Within transition-state theory on ωB97M-V//r²SCAN+rVV10, SiCl4 adsorbed on a-HfO2 slab with 6.7 surface OH per nm² (1.19 nm² cell) (remark: not checked against measurements; one patch of a glass that a learned potential made) is found to have a Arrhenius activation energy of molecular desorption (250 °C) of 1.41 eV, a log10 of the rate constant of molecular desorption in s⁻¹ (150 °C) of 1.4, a log10 of the rate constant of molecular desorption in s⁻¹ (250 °C) of 4.6, a log10 of the rate constant of molecular desorption in s⁻¹ (350 °C) of 6.8 and a log10 of the rate constant of molecular desorption in s⁻¹ (450 °C) of 8.3.